Task: estimate the a learned potential (on structures that it relaxed and DFT didn't) result for hexagonal GdInO3 (ion: H, by: interstitial, directions: 3).
Answer: MLFF-predicted migration energy E_m for 3D diffusion of H_i 1.071 eV

Q: What does a learned potential (on structures that it relaxed and DFT didn't) give for orthorhombic LaInO3 (ion: H, by: interstitial, directions: 3)?
A: The MLFF-predicted migration energy E_m for 3D diffusion of H_i is 0.617 eV.

Task: estimate the a learned potential (on structures that it relaxed and DFT didn't) result for ferroelectric LiTaO3 (R3c) (ion: H, by: interstitial, directions: 3).
Answer: MLFF-predicted migration energy E_m for 3D diffusion of H_i 0.996 eV

Q: What does a learned potential (on structures that it relaxed and DFT didn't) give for Li2TiSiO5 (P4/nmm) (ion: H, by: interstitial, directions: 3)?
A: The MLFF-predicted migration energy E_m for 3D diffusion of H_i is 1.445 eV.

Task: estimate the a learned potential (on structures that it relaxed and DFT didn't) result for Nd3WO6(BO3) (P6_3) (ion: H, by: interstitial, directions: 3).
Answer: MLFF-predicted migration energy E_m for 3D diffusion of H_i 0.984 eV